formula	space group	theory	result
Ac2FeCrO6	No. 123	r2SCAN+U	electron mass (in the ab plane) 3.9 m_e
Mn2P3	No. 12	r²SCAN	elastic constant (C46) -8.9 GPa
SrPa(BO3)2	R-3	r²SCAN	electron density of states mass 1.1 m_e; effective density of conduction states at 300 K 3e+19 per cm³; distance to the next conduction band of its spin 0.63 eV; distance to the conduction bottom of the other spin 0.38 eV; hole density of states mass 36 m_e; effective density of valence states at 300 K 5.5e+21 per cm³
LaCoZn2Ga	No. 123	r²SCAN	volume 19 Å³ per atom
Ag2(BF4)F2	No. 26	r²SCAN	plasma frequency 0.87 eV; rms Fermi velocity 1.35 ×10⁵ m/s; resistivity times mean free path 97.7 ×10⁻¹⁶ Ω m²; lowest plasma frequency 0.19 eV; highest plasma frequency 1.15 eV; resistivity times mean free path along best axis 60.9 ×10⁻¹⁶ Ω m²
CeBiFe2O6	Pc	HSE06	sizes of the largest moments within atomic spheres (Fe) 3.97 μB; sizes of the largest moments within atomic spheres (Ce) 0.93 μB
ZrInAl	I41/amd	r²SCAN	permittivity at 633 nm (ε1) 3.3; permittivity at 633 nm (ε2) 21
CsGaSe3	No. 14	r2SCAN+rVV10	quadrupole coupling size (Ga) 7.42 MHz; highest NQR line (Ga) 4.02 MHz